| Compound | Space group | System | Theory | Remark | Computed E_gap [eV] |
|---|---|---|---|---|---|
| Cu2MgSiSe3.583S0.417 | Pmn21 | random alloy | HSE | - | 2.19 |
| CaVxZr1−xO3 (x = 0.25) | Pnma | random alloy | HSE | - | 2.78 |
| GdInI6 | C2 | - | r²SCAN+rVV10 | - | 1.79 |
| MgTe1−xSex (x = 0.111) | F-43m | random alloy | HSE | - | 3.22 |
| PaOI2 | R3m | - | r²SCAN+rVV10 | - | 0.07 |
| GaSb1−xAsx (x = 0.378) | F-43m | random alloy | HSE | - | 0.83 |
| GdxY1−xTaO4 (x = 0.125) | C2/c | random alloy | HSE | - | 5.73 |
| GaxIn1−xTaO4 (x = 0.65) | P2/c | random alloy | HSE | - | 5.24 |
| (LaxGd1−x)2O3 (x = 0.125) | Ia-3 | random alloy | HSE | - | 5.15 |
| Gd0.5Bi1.5Sn2O7 | Fd-3m | random alloy | HSE | The cell didn't keep the structure that is given, since the atoms of one kind of site moved 0.29 Å together, so its values are those of a distorted form | 4.29 |
| AlO(OH) | Cmc21 | - | r²SCAN+rVV10 | - | 6.15 |
| AgCd2InSe4 | I-42m | - | r²SCAN+rVV10 | - | 0.64 |